Calculated properties

Q: What does DFT-PBEsol give for Co substituting for Ti in Ti3Fe5 (Im-3m) (16.7% Co)?
A: The average distance from the impurity site to the 8 nearest atoms is 2.464 angstrom and the ΔV/V (per-atom volumes) is -0.414 %.